r2SCAN+rVV10 gives the reaction Si-O + H2S → Si-SH + H-O of one molecule with one Si-O bond in amorphous HfSiO4 (at one 1.63 Å bond picked for a low transition state, with the attacked Si bonded to 4 O, and the leaving O to 1 Si and 1 Hf at an angle of 121° to the bond, with the molecule beside it, before it reacts) (remark: a learned potential made the glass; other bonds change too) a Bader charge of the attacked Si of 3.24 e, a Bader charge of the leaving O of -1.44 e, a Bader charge of the molecule's S of -0.03 e and a Bader charge of the transferred H of 0.02 e.
r2SCAN+rVV10 predicts that the reaction Si-O + CH3OH → Si-OCH3 + H-O of one molecule with one Si-O bond in organosilicate glass (SiCOH) with CH3/Si = 1/3 (Si30C10O55H30 model) (at one 1.63 Å bond picked for a low product, with the attacked Si bonded to 3 O and 1 C, and the leaving O to 2 Si at an angle of 151° to the bond, with the molecule beside it, before it reacts) (remark: the glass is a bond-switching model) has a Bader charge of the attacked Si of 3.14 e, a Bader charge of the leaving O of -1.65 e, a Bader charge of the molecule's O of -1.20 e and a Bader charge of the transferred H of 0.63 e.
r2SCAN+rVV10 gives the reaction Si-O + HCl → Si-Cl + H-O of one molecule with one Si-O bond in amorphous Al2SiO5 (at one 1.57 Å bond picked for a low transition state, with the attacked Si bonded to 4 O, and the leaving O to 1 Si and 1 Al at an angle of 134° to the bond, before the molecule comes) (remark: a learned potential made the glass) a Bader charge of the attacked Si of 3.24 e and a Bader charge of the leaving O of -1.62 e.
r2SCAN+rVV10 predicts that the reaction Si-O + HBr → Si-Br + H-O of one molecule with one Si-O bond in amorphous Hf2Si2O5N2 (at one 1.61 Å bond picked for a low transition state, with the attacked Si bonded to 3 O and 1 N, and the leaving O to 2 Si at an angle of 176° to the bond, with the molecule beside it, before it reacts) (remark: a learned potential made the glass; other bonds change too) has a Bader charge of the attacked Si of 3.22 e, a Bader charge of the leaving O of -1.65 e, a Bader charge of the molecule's Br of -0.19 e and a Bader charge of the transferred H of 0.22 e.
r2SCAN+rVV10 predicts that the reaction Si-Si + H2 → Si-H + H-Si of one molecule with one Si-Si bond in glassy SiO_x at x = 1.5 (Si44O66 structural model) (at one 2.41 Å bond picked as typical, with the attacked Si bonded to 4 Si, and the leaving Si to 2 O and 2 Si at angles of 102°, 110° and 118° to the bond, in the product) (remark: the glass is a bond-switching model) has a Bader charge of the attacked Si of 0.92 e, a Bader charge of the leaving Si of 2.36 e, a Bader charge of the molecule's attacking H of -0.62 e and a Bader charge of the transferred H of -0.66 e.
r2SCAN+rVV10 gives the reaction Si-O + HCl → Si-Cl + H-O of one molecule with one Si-O bond in amorphous Si30B8O72 (borosilicate glass, 4 B : 15 Si) (at one 1.61 Å bond picked as typical, with the attacked Si bonded to 4 O, and the leaving O to 2 Si at an angle of 144° to the bond, with the molecule beside it, before it reacts) (remark: the glass is a bond-switching model) a Bader charge of the attacked Si of 3.28 e, a Bader charge of the leaving O of -1.63 e, a Bader charge of the molecule's Cl of -0.36 e and a Bader charge of the transferred H of 0.35 e.
r2SCAN+rVV10 gives the reaction Si-C + HCl → Si-Cl + H-C of one molecule with one Si-C bond in amorphous SiOCN with 11% H (modelled as Si40O40N18C10H14) (at one 2.03 Å bond picked for a low transition state, with the attacked Si bonded to 1 O, 1 N and 2 C, and the leaving C to 4 Si at angles of 99°, 115° and 116° to the bond, before the molecule comes) (remark: the glass is a bond-switching model) a Bader charge of the attacked Si of 2.93 e and a Bader charge of the leaving C of -2.69 e.
r2SCAN+rVV10 predicts that the reaction Si-Si + CH3OH → Si-OCH3 + H-Si of one molecule with one Si-Si bond in hydrogenated amorphous silicon carbide (SiC:H) with 42% H (modelled as Si40C44H60) (at one 2.47 Å bond picked as typical, with the attacked Si bonded to 3 C and 1 Si, and the leaving Si to 3 C and 1 Si at angles of 101°, 110° and 119° to the bond, in the product) (remark: the glass is a bond-switching model) has a Bader charge of the attacked Si of 2.86 e, a Bader charge of the leaving Si of 2.70 e, a Bader charge of the molecule's O of -1.40 e and a Bader charge of the transferred H of -0.68 e.
r2SCAN+rVV10 predicts that the reaction Si-H + H2S → Si-SH + H2 of one molecule with one Si-H bond in amorphous hydrogenated silicon with 10 at.% hydrogen content (simulated as H12Si108) (at one 1.49 Å bond picked as typical, with the attacked Si bonded to 1 H and 3 Si, and the leaving H to 1 Si, with the molecule beside it, before it reacts) (remark: a learned potential made the glass; other bonds change too) has a Bader charge of the attacked Si of 0.50 e, a Bader charge of the leaving H of -0.61 e, a Bader charge of the molecule's S of -0.18 e and a Bader charge of the transferred H of 0.08 e.
r2SCAN+rVV10 predicts that the reaction Si-O + H2O → Si-OH + H-O of one molecule with one Si-O bond in amorphous TiSi2O6 network (at one 1.66 Å bond picked for a low transition state, with the attacked Si bonded to 4 O, and the leaving O to 1 Si and 1 Ti at an angle of 142° to the bond, with the molecule beside it, before it reacts) (remark: a learned potential made the glass; other bonds change too) has a Bader charge of the attacked Si of 3.26 e, a Bader charge of the leaving O of -1.31 e, a Bader charge of the molecule's O of -1.42 e and a Bader charge of the transferred H of 0.70 e.
r2SCAN+rVV10 gives the reaction Si-O + HCl → Si-Cl + H-O of one molecule with one Si-O bond in amorphous La2Si2O7 network (at one 1.63 Å bond picked for a low product, with the attacked Si bonded to 4 O, and the leaving O to 1 Si and 3 La at angles of 86°, 89° and 155° to the bond, before the molecule comes) (remark: a learned potential made the glass) a Bader charge of the attacked Si of 3.21 e and a Bader charge of the leaving O of -1.57 e.
r2SCAN+rVV10 predicts that the reaction Si-O + CH3OH → Si-OCH3 + H-O of one molecule with one Si-O bond in amorphous Zn2SiO4 network (at one 1.66 Å bond picked for a low transition state and for a low product, with the attacked Si bonded to 4 O, and the leaving O to 1 Si and 2 Zn at angles of 125° and 130° to the bond, with the molecule beside it, before it reacts) (remark: a learned potential made the glass; other bonds change too) has a Bader charge of the attacked Si of 3.22 e, a Bader charge of the leaving O of -1.48 e, a Bader charge of the molecule's O of -1.24 e and a Bader charge of the transferred H of 0.67 e.